Simulation summary

Calculations on gaseous Sn(MeCp)2 (name: bis(methylcyclopentadienyl)tin) with ωB97M-V//ωB97X-D3(BJ) yield a weight of Sn-centered 5p orbitals in the rearranged anion's excess-electron orbital of 89 %, a weight of C-centered 2p orbitals in the rearranged anion's excess-electron orbital of 10 % and a root-mean-square (RMS) radius of the attached electron's orbital in the structurally rearranged anion of 2.2 Å.